a V_O filled by one H in amorphous In-Sn-O, In:Sn = 9:1 (avg. over sites) was studied in HSE06 (relaxed in HSE06) (remark: a learned potential made the glass; not checked against measurements; leaves out levels buried in the valence band, so may be too shallow; some of its traps are shallow in r2SCAN, and may ionise in a larger cell), where its filled Kohn-Sham defect level relative to the conduction band minimum (charge -1) equals -0.57 eV.